[revPBE0+SOC] Cs4Pt2S2TeSe (Cm): calculated minimum vertical band gap = 3.090 eV